## gaseous SbHF, name: fluorohydridoantimony
binary-encounter-Bethe (BEB) theory on G0W0 levels//ωB97X-D3(BJ) results
remark: not checked against measurements
ionization rate constant Kiz for Maxwellian electrons at Te = 2 eV: 2.6e-16 m³/s
ionization rate constant Kiz for Maxwellian electrons at Te = 3 eV: 1.8e-15 m³/s
ionization rate constant Kiz for Maxwellian electrons at Te = 5 eV: 1e-14 m³/s
ionization rate constant Kiz for Maxwellian electrons at Te = 10 eV: 4.6e-14 m³/s

## gaseous SnMe(NH2)2, name: diamido(methyl)tin
binary-encounter-Bethe (BEB) theory on G0W0 levels//ωB97X-D3(BJ) results
remark: not checked against measurements
ionization rate constant Kiz for Maxwellian electrons at Te = 2 eV: 7.3e-16 m³/s
ionization rate constant Kiz for Maxwellian electrons at Te = 3 eV: 4.5e-15 m³/s
ionization rate constant Kiz for Maxwellian electrons at Te = 5 eV: 2.4e-14 m³/s
ionization rate constant Kiz for Maxwellian electrons at Te = 10 eV: 1.1e-13 m³/s

## gaseous MnH(CO)4, name: tetracarbonylhydridomanganese
binary-encounter-Bethe (BEB) theory on Hartree-Fock orbitals with an ωB97M-V threshold results
remark: not checked against measurements
ionization rate constant Kiz for Maxwellian electrons at Te = 2 eV: 2.3e-16 m³/s
ionization rate constant Kiz for Maxwellian electrons at Te = 3 eV: 1.8e-15 m³/s
ionization rate constant Kiz for Maxwellian electrons at Te = 5 eV: 1.2e-14 m³/s
ionization rate constant Kiz for Maxwellian electrons at Te = 10 eV: 7.1e-14 m³/s

## gaseous GeH2(OH)2, name: dihydroxygermane
binary-encounter-Bethe (BEB) theory on G0W0 levels//ωB97X-D3(BJ) results
remark: not checked against measurements
ionization rate constant Kiz for Maxwellian electrons at Te = 2 eV: 9.4e-17 m³/s
ionization rate constant Kiz for Maxwellian electrons at Te = 3 eV: 1e-15 m³/s
ionization rate constant Kiz for Maxwellian electrons at Te = 5 eV: 8.1e-15 m³/s
ionization rate constant Kiz for Maxwellian electrons at Te = 10 eV: 4.8e-14 m³/s

## gaseous Cu(nacnac)(CNMe), name: (N,N'-dimethyl-2,4-pentanediiminato)(methyl isocyanide)copper
binary-encounter-Bethe (BEB) theory on Hartree-Fock orbitals with an ωB97M-V threshold results
remark: not checked against measurements
ionization rate constant Kiz for Maxwellian electrons at Te = 2 eV: 1.9e-15 m³/s
ionization rate constant Kiz for Maxwellian electrons at Te = 3 eV: 9e-15 m³/s
ionization rate constant Kiz for Maxwellian electrons at Te = 5 eV: 4.3e-14 m³/s
ionization rate constant Kiz for Maxwellian electrons at Te = 10 eV: 2e-13 m³/s

## gaseous Mo(EtCp)2H2, name: bis(ethylcyclopentadienyl)dihydridomolybdenum
binary-encounter-Bethe (BEB) theory on G0W0 levels//ωB97X-D3(BJ) results
remark: not checked against measurements
ionization rate constant Kiz for Maxwellian electrons at Te = 2 eV: 2.9e-15 m³/s
ionization rate constant Kiz for Maxwellian electrons at Te = 3 eV: 1.6e-14 m³/s
ionization rate constant Kiz for Maxwellian electrons at Te = 5 eV: 8e-14 m³/s
ionization rate constant Kiz for Maxwellian electrons at Te = 10 eV: 3.5e-13 m³/s

## gaseous Zr(SH)4, name: tetrakis(sulfanyl)zirconium
binary-encounter-Bethe (BEB) theory on G0W0 levels//ωB97X-D3(BJ) results
remark: not checked against measurements
ionization rate constant Kiz for Maxwellian electrons at Te = 2 eV: 8e-16 m³/s
ionization rate constant Kiz for Maxwellian electrons at Te = 3 eV: 6.3e-15 m³/s
ionization rate constant Kiz for Maxwellian electrons at Te = 5 eV: 3.8e-14 m³/s
ionization rate constant Kiz for Maxwellian electrons at Te = 10 eV: 1.8e-13 m³/s

## gaseous Cu(hfac)(vtms), name: (hexafluoroacetylacetonato)(vinyltrimethylsilane)copper
binary-encounter-Bethe (BEB) theory on G0W0 levels//ωB97X-D3(BJ) results
remark: not checked against measurements
ionization rate constant Kiz for Maxwellian electrons at Te = 2 eV: 5.2e-16 m³/s
ionization rate constant Kiz for Maxwellian electrons at Te = 3 eV: 4.6e-15 m³/s
ionization rate constant Kiz for Maxwellian electrons at Te = 5 eV: 3.4e-14 m³/s
ionization rate constant Kiz for Maxwellian electrons at Te = 10 eV: 2.1e-13 m³/s

## gaseous CoCp2, name: bis(cyclopentadienyl)cobalt
binary-encounter-Bethe (BEB) theory on G0W0 levels//ωB97X-D3(BJ) results
remark: not checked against measurements; a ground state's spin is unsure
ionization rate constant Kiz for Maxwellian electrons at Te = 2 eV: 1.7e-15 m³/s
ionization rate constant Kiz for Maxwellian electrons at Te = 3 eV: 9.3e-15 m³/s
ionization rate constant Kiz for Maxwellian electrons at Te = 5 eV: 4.7e-14 m³/s
ionization rate constant Kiz for Maxwellian electrons at Te = 10 eV: 2.1e-13 m³/s

## gaseous B(allyl)Cl2, name: (allyl)dichloroborane
binary-encounter-Bethe (BEB) theory on G0W0 levels//ωB97X-D3(BJ) results
remark: not checked against measurements
ionization rate constant Kiz for Maxwellian electrons at Te = 2 eV: 2.9e-16 m³/s
ionization rate constant Kiz for Maxwellian electrons at Te = 3 eV: 2.8e-15 m³/s
ionization rate constant Kiz for Maxwellian electrons at Te = 5 eV: 2e-14 m³/s
ionization rate constant Kiz for Maxwellian electrons at Te = 10 eV: 1.1e-13 m³/s

## gaseous TiH2Cl2, name: dichlorodihydridotitanium
binary-encounter-Bethe (BEB) theory on G0W0 levels//ωB97X-D3(BJ) results
remark: not checked against measurements
ionization rate constant Kiz for Maxwellian electrons at Te = 2 eV: 1.8e-16 m³/s
ionization rate constant Kiz for Maxwellian electrons at Te = 3 eV: 1.9e-15 m³/s
ionization rate constant Kiz for Maxwellian electrons at Te = 5 eV: 1.4e-14 m³/s
ionization rate constant Kiz for Maxwellian electrons at Te = 10 eV: 7.8e-14 m³/s

## gaseous Pt(OH)2, name: dihydroxoplatinum
binary-encounter-Bethe (BEB) theory on G0W0 levels//ωB97X-D3(BJ) results
remark: not checked against measurements; a ground state's spin is unsure
ionization rate constant Kiz for Maxwellian electrons at Te = 2 eV: 2.9e-16 m³/s
ionization rate constant Kiz for Maxwellian electrons at Te = 3 eV: 2.4e-15 m³/s
ionization rate constant Kiz for Maxwellian electrons at Te = 5 eV: 1.5e-14 m³/s
ionization rate constant Kiz for Maxwellian electrons at Te = 10 eV: 7.5e-14 m³/s

## gaseous Ir(thd)(CO), name: carbonyl(2,2,6,6-tetramethyl-3,5-heptanedionato)iridium
binary-encounter-Bethe (BEB) theory on G0W0 levels//ωB97X-D3(BJ) results
remark: not checked against measurements
ionization rate constant Kiz for Maxwellian electrons at Te = 2 eV: 1.8e-15 m³/s
ionization rate constant Kiz for Maxwellian electrons at Te = 3 eV: 1.1e-14 m³/s
ionization rate constant Kiz for Maxwellian electrons at Te = 5 eV: 6.4e-14 m³/s
ionization rate constant Kiz for Maxwellian electrons at Te = 10 eV: 3.1e-13 m³/s

## gaseous InCl3(NH3), name: amminetrichloroindium
binary-encounter-Bethe (BEB) theory on G0W0 levels//ωB97X-D3(BJ) results
remark: not checked against measurements
ionization rate constant Kiz for Maxwellian electrons at Te = 2 eV: 3.7e-16 m³/s
ionization rate constant Kiz for Maxwellian electrons at Te = 3 eV: 3.5e-15 m³/s
ionization rate constant Kiz for Maxwellian electrons at Te = 5 eV: 2.4e-14 m³/s
ionization rate constant Kiz for Maxwellian electrons at Te = 10 eV: 1.2e-13 m³/s

## gaseous CoH(iPr-amd), name: (N,N'-diisopropylacetamidinato)hydridocobalt
binary-encounter-Bethe (BEB) theory on G0W0 levels//ωB97X-D3(BJ) results
remark: not checked against measurements
ionization rate constant Kiz for Maxwellian electrons at Te = 2 eV: 8.8e-16 m³/s
ionization rate constant Kiz for Maxwellian electrons at Te = 3 eV: 6.3e-15 m³/s
ionization rate constant Kiz for Maxwellian electrons at Te = 5 eV: 3.9e-14 m³/s
ionization rate constant Kiz for Maxwellian electrons at Te = 10 eV: 2e-13 m³/s

## gaseous ZrHCl2, name: dichlorohydridozirconium
binary-encounter-Bethe (BEB) theory on G0W0 levels//ωB97X-D3(BJ) results
remark: not checked against measurements
ionization rate constant Kiz for Maxwellian electrons at Te = 2 eV: 4.4e-16 m³/s
ionization rate constant Kiz for Maxwellian electrons at Te = 3 eV: 3.3e-15 m³/s
ionization rate constant Kiz for Maxwellian electrons at Te = 5 eV: 2e-14 m³/s
ionization rate constant Kiz for Maxwellian electrons at Te = 10 eV: 9.5e-14 m³/s

## gaseous Pt(CO)2(PF3), name: dicarbonyl(trifluorophosphine)platinum
binary-encounter-Bethe (BEB) theory on G0W0 levels//ωB97X-D3(BJ) results
remark: not checked against measurements
ionization rate constant Kiz for Maxwellian electrons at Te = 2 eV: 4.6e-16 m³/s
ionization rate constant Kiz for Maxwellian electrons at Te = 3 eV: 3.4e-15 m³/s
ionization rate constant Kiz for Maxwellian electrons at Te = 5 eV: 2.1e-14 m³/s
ionization rate constant Kiz for Maxwellian electrons at Te = 10 eV: 1.1e-13 m³/s

## gaseous RuHCl2, name: dichlorohydridoruthenium
binary-encounter-Bethe (BEB) theory on Hartree-Fock orbitals with an ωB97M-V threshold results
remark: not checked against measurements
ionization rate constant Kiz for Maxwellian electrons at Te = 2 eV: 1.8e-16 m³/s
ionization rate constant Kiz for Maxwellian electrons at Te = 3 eV: 1.8e-15 m³/s

## gaseous TaO(OH)3, name: trihydroxooxotantalum
binary-encounter-Bethe (BEB) theory on G0W0 levels//ωB97X-D3(BJ) results
remark: not checked against measurements
ionization rate constant Kiz for Maxwellian electrons at Te = 2 eV: 1.5e-16 m³/s
ionization rate constant Kiz for Maxwellian electrons at Te = 3 eV: 1.6e-15 m³/s
ionization rate constant Kiz for Maxwellian electrons at Te = 5 eV: 1.2e-14 m³/s
ionization rate constant Kiz for Maxwellian electrons at Te = 10 eV: 7.1e-14 m³/s

## gaseous VBr, name: vanadium monobromide
binary-encounter-Bethe (BEB) theory on Hartree-Fock orbitals with an ωB97M-V threshold results
remark: not checked against measurements; its ionization threshold is unsure
ionization rate constant Kiz for Maxwellian electrons at Te = 2 eV: 1.1e-15 m³/s
ionization rate constant Kiz for Maxwellian electrons at Te = 3 eV: 6.1e-15 m³/s
ionization rate constant Kiz for Maxwellian electrons at Te = 5 eV: 2.7e-14 m³/s
ionization rate constant Kiz for Maxwellian electrons at Te = 10 eV: 1e-13 m³/s

## gaseous HfCl(OMe)3, name: chlorotrimethoxohafnium
binary-encounter-Bethe (BEB) theory on G0W0 levels//ωB97X-D3(BJ) results
remark: not checked against measurements
ionization rate constant Kiz for Maxwellian electrons at Te = 2 eV: 4.4e-16 m³/s
ionization rate constant Kiz for Maxwellian electrons at Te = 3 eV: 3.9e-15 m³/s
ionization rate constant Kiz for Maxwellian electrons at Te = 5 eV: 2.7e-14 m³/s
ionization rate constant Kiz for Maxwellian electrons at Te = 10 eV: 1.5e-13 m³/s

## gaseous SnF2(NH2), name: amidodifluorotin
binary-encounter-Bethe (BEB) theory on G0W0 levels//ωB97X-D3(BJ) results
remark: not checked against measurements
ionization rate constant Kiz for Maxwellian electrons at Te = 2 eV: 1.3e-16 m³/s
ionization rate constant Kiz for Maxwellian electrons at Te = 3 eV: 1.2e-15 m³/s
ionization rate constant Kiz for Maxwellian electrons at Te = 5 eV: 8.7e-15 m³/s
ionization rate constant Kiz for Maxwellian electrons at Te = 10 eV: 5e-14 m³/s

## gaseous SiPhF2, name: difluoro(phenyl)silicon
binary-encounter-Bethe (BEB) theory on G0W0 levels//ωB97X-D3(BJ) results
remark: not checked against measurements
ionization rate constant Kiz for Maxwellian electrons at Te = 2 eV: 4.9e-16 m³/s
ionization rate constant Kiz for Maxwellian electrons at Te = 3 eV: 3.7e-15 m³/s
ionization rate constant Kiz for Maxwellian electrons at Te = 5 eV: 2.3e-14 m³/s
ionization rate constant Kiz for Maxwellian electrons at Te = 10 eV: 1.2e-13 m³/s

## gaseous XeF4, name: xenon tetrafluoride
binary-encounter-Bethe (BEB) theory on Hartree-Fock orbitals with an ωB97M-V threshold results
remark: not checked against measurements
ionization rate constant Kiz for Maxwellian electrons at Te = 2 eV: 1.9e-17 m³/s
ionization rate constant Kiz for Maxwellian electrons at Te = 3 eV: 2.9e-16 m³/s

## gaseous InCl2(SMe), name: dichloro(methanethiolato)indium
binary-encounter-Bethe (BEB) theory on G0W0 levels//ωB97X-D3(BJ) results
remark: not checked against measurements
ionization rate constant Kiz for Maxwellian electrons at Te = 2 eV: 4.4e-16 m³/s
ionization rate constant Kiz for Maxwellian electrons at Te = 3 eV: 3.8e-15 m³/s
ionization rate constant Kiz for Maxwellian electrons at Te = 5 eV: 2.5e-14 m³/s
ionization rate constant Kiz for Maxwellian electrons at Te = 10 eV: 1.3e-13 m³/s

## gaseous ZrCl3(OCH2CF3), name: trichloro(2,2,2-trifluoroethoxo)zirconium
binary-encounter-Bethe (BEB) theory on G0W0 levels//ωB97X-D3(BJ) results
remark: not checked against measurements
ionization rate constant Kiz for Maxwellian electrons at Te = 2 eV: 2.6e-16 m³/s
ionization rate constant Kiz for Maxwellian electrons at Te = 3 eV: 2.9e-15 m³/s
ionization rate constant Kiz for Maxwellian electrons at Te = 5 eV: 2.3e-14 m³/s
ionization rate constant Kiz for Maxwellian electrons at Te = 10 eV: 1.4e-13 m³/s

## gaseous SiBr3I, name: tribromoiodosilane
binary-encounter-Bethe (BEB) theory on G0W0 levels//ωB97X-D3(BJ) results
remark: not checked against measurements
ionization rate constant Kiz for Maxwellian electrons at Te = 2 eV: 6.8e-16 m³/s
ionization rate constant Kiz for Maxwellian electrons at Te = 3 eV: 5.7e-15 m³/s
ionization rate constant Kiz for Maxwellian electrons at Te = 5 eV: 3.6e-14 m³/s
ionization rate constant Kiz for Maxwellian electrons at Te = 10 eV: 1.7e-13 m³/s

## gaseous SiF3O, name: trifluorosiloxy radical
binary-encounter-Bethe (BEB) theory on G0W0 levels//ωB97X-D3(BJ) results
remark: not checked against measurements
ionization rate constant Kiz for Maxwellian electrons at Te = 2 eV: 1.2e-17 m³/s
ionization rate constant Kiz for Maxwellian electrons at Te = 3 eV: 2.3e-16 m³/s
ionization rate constant Kiz for Maxwellian electrons at Te = 5 eV: 3e-15 m³/s
ionization rate constant Kiz for Maxwellian electrons at Te = 10 eV: 2.6e-14 m³/s

## gaseous WCl2, name: tungsten dichloride
binary-encounter-Bethe (BEB) theory on G0W0 levels//ωB97X-D3(BJ) results
remark: not checked against measurements; a ground state's spin is unsure
ionization rate constant Kiz for Maxwellian electrons at Te = 2 eV: 5.6e-16 m³/s
ionization rate constant Kiz for Maxwellian electrons at Te = 3 eV: 3.9e-15 m³/s
ionization rate constant Kiz for Maxwellian electrons at Te = 5 eV: 2.3e-14 m³/s
ionization rate constant Kiz for Maxwellian electrons at Te = 10 eV: 1e-13 m³/s

## gaseous As(SMe)3, name: tris(methanethiolato)arsine
binary-encounter-Bethe (BEB) theory on G0W0 levels//ωB97X-D3(BJ) results
remark: not checked against measurements
ionization rate constant Kiz for Maxwellian electrons at Te = 2 eV: 1.3e-15 m³/s
ionization rate constant Kiz for Maxwellian electrons at Te = 3 eV: 8.8e-15 m³/s
ionization rate constant Kiz for Maxwellian electrons at Te = 5 eV: 4.8e-14 m³/s
ionization rate constant Kiz for Maxwellian electrons at Te = 10 eV: 2.2e-13 m³/s

## gaseous InCl2(OPh), name: dichloro(phenoxo)indium
binary-encounter-Bethe (BEB) theory on G0W0 levels//ωB97X-D3(BJ) results
remark: not checked against measurements
ionization rate constant Kiz for Maxwellian electrons at Te = 2 eV: 7.3e-16 m³/s
ionization rate constant Kiz for Maxwellian electrons at Te = 3 eV: 5.6e-15 m³/s
ionization rate constant Kiz for Maxwellian electrons at Te = 5 eV: 3.5e-14 m³/s
ionization rate constant Kiz for Maxwellian electrons at Te = 10 eV: 1.8e-13 m³/s

## gaseous SiHMe2, name: hydridodimethylsilicon
binary-encounter-Bethe (BEB) theory on G0W0 levels//ωB97X-D3(BJ) results
remark: not checked against measurements
ionization rate constant Kiz for Maxwellian electrons at Te = 2 eV: 4.6e-16 m³/s
ionization rate constant Kiz for Maxwellian electrons at Te = 3 eV: 3e-15 m³/s
ionization rate constant Kiz for Maxwellian electrons at Te = 5 eV: 1.7e-14 m³/s
ionization rate constant Kiz for Maxwellian electrons at Te = 10 eV: 8.2e-14 m³/s